First-principles data

Crystal, Space group, Method, Result
rhombohedral Ag1 K4 Pu3 Se8, "R-3m, no. 166", r2SCAN+rVV10, V_zz(Ag) 1.39 ×10²¹ V/m²; η_Q(Ag) 0.00
triclinic C7H16ClN3SSn, "P-1, no. 2", r2SCAN+rVV10, V_zz(Cl) 11.0 ×10²¹ V/m²; η_Q(Cl) 0.10; Cl NQCC (absolute value) 21.8 MHz; max. NQR freq. (Cl) 10.9 MHz
orthorhombic Cu1 Lu1 Rb1 S3, "Cmcm, no. 63", DFT-r2SCAN, average Bader volume of Rb 27.4 Å^3; average Bader volume of Lu 13.5 Å^3; average Bader volume of Cu 12.8 Å^3; average Bader volume of S 30.5 Å^3
hexagonal In1 O19 Ta7, "P-6c2, no. 188", DFT-r2SCAN, mean Bader effective charge Q_B of In 2.02 e; mean Bader effective charge Q_B of Ta 3.08 e; mean Bader effective charge Q_B of O -1.24 e
tetragonal Pd4 Sc5 Y1, "P4/mmm, no. 123", DFT-r2SCAN, ρ_calc 6.12 g/cm³
triclinic Na1 O6 Rb7 Zn2, "P-1, no. 2", DFT-r2SCAN, conduction-band effective mass 0.40 m_e
orthorhombic Ga1 Pd3 Y4, "Pmm2, no. 25", DFT-r2SCAN, shortest Pd–Ga bond length 2.81 Å; first-neighbor distance r(Pd–Pd) 2.87 Å; shortest Y–Pd bond length 2.90 Å
tetragonal Co1 Ru1 Sc4, "I422, no. 97", DFT-r2SCAN, bulk modulus K 88 GPa
BaCaSe2, P4/nmm, r2SCAN+rVV10, average Bader volume of Ba 26.8 Å^3; average Bader volume of Ca 15.2 Å^3; average Bader volume of Se 41.7 Å^3
tetragonal Ni4 S1, "P-421c, no. 114", DFT-r2SCAN, cell volume per atom 10.9 Å^3/atom
tetragonal Cs1 F4 O2 Re1, "P-421m, no. 113", r2SCAN+rVV10 shifted to the HSE06 gap, refractive index perpendicular to the c axis at 589 nm 1.60; refractive index n_c at 589 nm 1.61
Gd6RuSi2S14, P3, DFT-r2SCAN, VBM offset between the two spin channels 0.03 eV; opposite-spin CBM relative to the overall CBM 0.10 eV